Calculated properties

When the Ag interstitial in γ-indium(II) selenide is calculated with r2SCAN+rVV10, the shortest Ag–Se separation, defect charge +1 is 2.79 Å.